Compound	Space group	System	Theory	O–Ga separation averaged over 3 neighbours of the defect's oxygen atom (64-site supercell, single-k-point sampling) [angstrom]
zinc blende gallium arsenide	F4̄3m, cubic	O substitutional on As (O_As), q = +1, C3v	PBEsol at r²SCAN's lattice	2.018